Calculated properties

Calculations on monoclinic RaPb₅Br₁₂ (space group C2/m) with r²SCAN+rVV10 yield a calculated band gap Eg of 2.7 eV. With r²SCAN+rVV10, we obtain for triclinic C₁₄H₁₅N₃OS₂ (space group P-1) a calculated band gap Eg of 2.9 eV. Calculations on Ag3In(IO3)6 (space group P-1) with HSE06 yield a calculated band gap Eg of 3.7 eV. Calculations on rhombohedral PaTa₆Cl₁₈ (space group R-3) with r²SCAN+rVV10 yield a calculated band gap Eg of 0.8 eV. Calculations on LaFeSiN (space group P4/nmm) with HSE06 yield a calculated band gap Eg of 0.0 eV. With HSE06, we obtain for tetragonal BaPdZnAs₂ (space group I-4m2) a calculated band gap Eg of 0.0 eV. With HSE06, we obtain for monoclinic Tl₃La₂YS₆ (space group C2/m) a calculated band gap Eg of 2.4 eV. With r²SCAN+U, we obtain for trigonal Ba₃ScTi₂O₈ (space group P-3m1) a calculated band gap Eg of 0.0 eV. Calculations on rhombohedral Y₃In₃ZrTe₈ (space group R-3m) with HSE06 yield a calculated band gap Eg of 0.0 eV. With HSE06, we obtain for orthorhombic KIO₂Cl₂ (space group Cmcm) a calculated band gap Eg of 4.5 eV. Calculations on triclinic C₉H₅O₅Re (space group P-1) with r²SCAN+rVV10 yield a calculated band gap Eg of 3.5 eV. With HSE06, we obtain for BiSnS2Cl (space group C2/m) a calculated band gap Eg of 1.1 eV. With HSE06, we obtain for Sr2As (space group Pnnm) a calculated band gap Eg of 0.0 eV. Calculations on Bi3PoCl7 (space group P3m1) with HSE06 yield a calculated band gap Eg of 2.9 eV. Calculations on orthorhombic SrAg₂GeS₄ (space group I222) with HSE06 yield a calculated band gap Eg of 1.4 eV. As measured, SrAg2GeS4 (tetragonal) has a band gap of 1.73 eV. With HSE06, we obtain for triclinic Mn₃(SeO₃)₃·H₂O (space group P-1) a calculated band gap Eg of 4.0 eV.